Computed values

the reactant complex of the gas-phase silylation InF3 + Si2Cl6 → In(SiCl3)F2 + SiCl3F, singlet; ωB97X-D3(BJ); r_In–F (bond cleaved in the reaction) 1.97 Å; Mayer bond order of the reaction's scissile In–F bond 0.67; interatomic distance for the Si–Si bond that undergoes cleavage 2.33 Å; MBO(Si–Si), bond broken by the reaction 0.89; separation of the indium and silicon atoms between which the reaction forms a bond 3.62 Å; Mayer bond index of the In-Si bond that the reaction creates 0.00
insertion reaction InF₃ + GeH₂ → In(GeH₂F)F₂ in the gas phase; ωB97X-D3(BJ); r(In···F) in the product (cleaved bond) 3.39 Å; Mayer bond order of the broken In-F bond in the product 0.03; length of the newly formed In–Ge bond in the product 2.55 Å; In–Ge Mayer bond order in the product (new bond) 0.90; length of the newly formed Ge–F bond in the product 1.75 Å; Ge–F Mayer bond order in the product (new bond) 0.91